{"formula": "CoCuAl2", "sg": "Pmn21", "xc": "DFT-LDA", "density of states N(E) averaged over approximately EF ± 0.2 eV [states/eV per atom]": 0.467}
{"formula": "InLiO", "sg": "P4/mmm", "case": "(110) surface, film thickness 6.4 Å", "xc": "GGA-PBE", "E_vac − EF [eV]": 3.8}
{"formula": "Nb3W2Mo", "sg": "P3m1", "case": "(11-20) surface, film thickness 4.6 Å", "xc": "MACE-MPA-0 (machine-learned potential)", "surface energy σ [J m⁻²]": 2.4}
{"formula": "AlB2-type YB2", "sg": "P6/mmm", "case": "C substituting for B, 1 in 16", "xc": "r²SCAN", "lattice parameter a [Å]": 3.269, "unit-cell edge length c [Å]": 3.871, "mean distance between the dopant and its 3 nearest neighbours [Å]": 1.869, "relative variation of the volume per atom [%]": -1.661}
{"formula": "PdSn", "sg": "Pnma", "case": "(100) surface, 12.2 Å film", "xc": "rev-vdW-DF2", "remark": "doubtful", "density of states N(E) averaged over approximately EF ± 0.2 eV [states/eV per atom]": 0.374}
{"formula": "ordered In0.5Ga0.5P0.5As0.5", "sg": "I212121", "xc": "GGA-PBE", "B0 [GPa]": 60}
{"formula": "ordered MoS0.75Te1.25", "sg": "Pm", "xc": "SevenNet-l3i5 (machine-learned potential)", "remark": "doubtful: it includes the strain energy of another functional's geometry", "ΔEf [eV per atom]": -0.4}
{"formula": "Li2TaSbN4", "sg": "C2/m", "case": "(010) surface, 7.7 Å film", "xc": "DFT-LDA", "surface energy σ [J m⁻²]": 2.2}
{"formula": "MgAl4", "sg": "R-3m", "case": "(10-11) surface, film thickness 5.0 Å", "xc": "MEAM (force field)", "surface energy σ [J m⁻²]": 0.8}
{"formula": "chalcopyrite CdGeP2", "sg": "I-42d", "case": "(110) surface, 4.0 Å film", "xc": "GGA-PBEsol", "surface energy σ [J m⁻²]": 0.6}
{"formula": "Tl5InI6", "case": "nanosheet", "xc": "GGA-PBEsol", "remark": "doubtful", "E_vac − E_VBM [eV]": 5.0}
{"formula": "GeO2", "sg": "I41/amd", "case": "Ga substituting for Ge, 1 in 10", "xc": "GGA-PBEsol", "lattice parameter a [Å]": 3.735, "unit-cell edge length c [Å]": 9.105, "mean distance between the dopant and its 6 nearest neighbours [Å]": 1.955, "relative variation of the volume per atom [%]": 0.685}
{"formula": "Na3LiNb4O12", "sg": "R3", "xc": "GGA-PBE", "V/N [Å³ per atom]": 13}
{"formula": "CoNi3", "sg": "P63/mmc", "case": "(0001) surface, film thickness 4.0 Å", "xc": "SevenNet-l3i5 (machine-learned potential)", "surface energy σ [J m⁻²]": 1.9}
{"formula": "Y3Ag2AuMg3", "sg": "Amm2", "xc": "r2SCAN+rVV10", "remark": "doubtful: it includes the strain energy of another functional's geometry", "ΔEf [eV per atom]": -0.2}
{"formula": "Rb4PdPtC4", "sg": "C2/m", "case": "(010) surface, film thickness 10.7 Å", "xc": "GGA-PBEsol", "average distance from each atom to its closest neighbor [Å]": 2.076, "film thickness t from the outermost nuclear positions [Å]": 8.142, "shortest interatomic distance [Å]": 1.271}
{"formula": "ordered Ga0.625Al0.375Se", "sg": "P3m1", "case": "Si atom occupying an Al lattice site (Si(Al)) (site 2 of 3), substituted fraction x = 1/12", "xc": "r2SCAN+D3(BJ)", "lattice parameter a [Å]": 3.752, "unit-cell edge length c [Å]": 32.27, "mean distance between the dopant and its 4 nearest neighbours [Å]": 2.416, "relative variation of the volume per atom [%]": -0.267}
{"formula": "ordered Ge1.5Si1.5N4", "sg": "R-3m", "xc": "GGA-PBEsol", "C13 [GPa]": 85.84, "C33 [GPa]": 638.8, "C44 [GPa]": 180.4}
{"formula": "ZrSnS4", "sg": "C2/m", "case": "nanosheet, 1-layer", "xc": "DFT-LDA", "E_vac − E_VBM [eV]": 6.7}
{"formula": "In2AlGaP3As", "sg": "Cm", "xc": "PBE+D3(BJ)-ATM", "G_VRH [GPa]": 37.03, "VRH Young's modulus [GPa]": 94.68, "mixing energy relative to In2Ga2P3As and In2Al2P3As in the Cmm2 structure [meV atom⁻¹]": 0.908, "polycrystalline Poisson's ratio ν (Hill average)": 0.278, "empirically estimated Vickers hardness [GPa]": 5.592, "vL (polycrystal) [km/s]": 5.250}
{"formula": "CdSe", "case": "(110) film, about 13 Å thick, with Te for the outermost Se", "xc": "GGA-PBE", "E_vac − E_VBM [eV]": 5.3}
{"formula": "Al2CS", "sg": "R-3m", "xc": "rev-vdW-DF2", "remark": "doubtful", "density of states N(E) averaged over approximately EF ± 0.2 eV [states/eV per atom]": 0.037}
{"formula": "ordered InTe0.5S0.5", "sg": "Pmn21", "xc": "GGA-PBEsol", "remark": "doubtful", "CBM effective mass [mₑ]": 0.39}
{"formula": "SnGe2Si3C6", "sg": "P-62m", "xc": "rVV10", "harmonic average of the effective mass of holes over crystal directions [mₑ]": 0.547, "largest normal-mode wavenumber at the simulation cell's Brillouin-zone center [cm⁻¹]": 1004}